DFT results

At the PET-OMat-S (machine-learned potential) level, Ru4Cu in Immm, No. 71 shows a compression modulus of 254 GPa.
According to r²SCAN, ScInN2 in R-3m, No. 166 has a formation energy per atom of -1.06 eV/atom.